DFT results

formula & space group & method & mean free path of electrons at 300 K in r2SCAN [nm] \\
\hline
Heusler AlPd$_{2}$Sc & Fm$\bar{3}$m, cubic & phonons alone in r²SCAN, at 300 K & 5.5 \\